First-principles data

beta-Si3N4 (space group P63/m), Hg on Si's site, in its lowest form at each charge by HSE06 (remark: the supercell may bias an open shell's anisotropy; not checked against measurements) -> dE_f/dε_∥ ((001) biaxial strain, tension positive, charge state -1, EF = E_VBM) -341 meV/%, strain derivative of the defect formation energy for uniaxial stress along [100] (tensile strain positive), charge state -1, EF at the VBM, minimum over defect orientations -173 meV/%, max ∂E_form/∂ε for [100] uniaxial stress, tension positive, maximum taken over orientations, charge state q = -1, εF = VBM -23 meV/%
gaseous AsHMe2, name: dimethylarsine by binary-encounter-Bethe (BEB) theory on Hartree-Fock orbitals with an ωB97M-V threshold (remark: not checked against measurements) -> electron-impact TICS at 10 eV 0.228 Å², electron-impact TICS at 12 eV 0.710 Å², electron-impact TICS at 15 eV 1.86 Å², electron-impact TICS at 20 eV 4.29 Å², electron-impact TICS at 30 eV 7.61 Å², electron-impact TICS at 50 eV 10.0 Å²
W_Nb defect 3.3 Å beneath the Si-terminated (101̄2) surface of NbSi₂ by RPBE on rescaled rev-vdW-DF2 geometries (remark: the same calculation in rev-vdW-DF2 missed its lab check on pure metals) -> E_f(W_Nb) with respect to solid W and Nb 0.70 eV, segregation energy E_seg with respect to the same type of site at a depth of 4.1 Å (negative if this site is favoured) -0.02 eV
elementary step SiH₃F* → SiH₂F* + H* on the Ru/Si-terminated (110) surface of RuSi in the CsCl structure type by harmonic transition-state theory on r2SCAN+rVV10//rev-vdW-DF2 (remark: the same calculation in rev-vdW-DF2 missed its lab check on barriers; it probably has a faster way to split) -> log10(k1/s⁻¹), forward step, T = 200 °C 9.0, log10(k1/s⁻¹), forward step, T = 300 °C 9.8, log10(k1/s⁻¹), forward step, T = 400 °C 10.4, log₁₀(k_−1/s⁻¹), reverse step, per site with θ = 1 for each reacting adsorbate, T = 300 °C 9.9, log10 of the reactive uptake coefficient per gas-surface collision at T = 300 °C 0.0
CoSi₂ (space group #225), cubic fluorite, compressed along [111] with the remaining strain components free to relax by r2SCAN (remark: past the first instability in r2SCAN) -> σ_true (compression positive) at compressive strain ε = 19.3% 72.2 GPa, σ_true (compression positive) at compressive strain ε = 19.7% 72.2 GPa, σ_true (compression positive) at compressive strain ε = 20% 71.8 GPa, σ_true (compression positive) at compressive strain ε = 20.5% 71.5 GPa, σ_true (compression positive) at compressive strain ε = 21% 70.5 GPa, σ_true (compression positive) at compressive strain ε = 22% 54.6 GPa
zinc-blende SiGe (space group F-43m), interstitial C, an ordered alloy, charge 0, C2v symmetry, local vibrational mode: the 3rd highest of 3, mostly of atoms other than the defect's C by RPBE at r2SCAN's lattice -> harmonic wavenumber for a supercell of 64 lattice sites with single-k-point sampling 476 cm^-1
gas-phase electron-impact dissociative ionization e + Ta(SH)₄ → Ta(SH)₃⁺ + SH + 2e by r2SCAN-D4//ωB97X-D3(BJ) (remark: not checked against measurements) -> reaction threshold energy from thermochemistry at 0 K 10.70 eV
amorphous InGaZnO₄ cooled from the melt at 270 K/ps, O atom (bonded to 2 In and 1 Ga; 3.30 Å from the defect) at interstitial H (charge +1; as a hydroxyl; nearest metals Zn at 2.5 Å, In at 2.8 Å, In at 2.8 Å, Ga at 3.0 Å and In at 3.1 Å) by HSE06 on r2SCAN geometries (remark: such values missed their lab check; a learned potential made the glass) -> electric quadrupole coupling constant C_Q of the O-17 nucleus 5.18 MHz